First-principles data

HfNbN2 (P3m1), neutral O interstitial defect, 36-atom supercell, referenced to the pure elements | MACE-MPA-0 (machine-learned potential) | formation energy: 0.0 eV
BaCdSbF (P4/nmm), (100)-oriented surface, thickness t = 7.0 Å | HSE06@PBE | electron affinity: 2.6 eV
WMo3S6Se2 (Pmm2), Bi substituting for Se, 1 in 4 | PBE+D3(BJ) | substitution energy: 2.1 eV
MgW (Cmmm), biaxially strained by -1% in the (010) plane | PBEsol | density of states within about 0.4 eV of the Fermi level: 0.574 states/eV per atom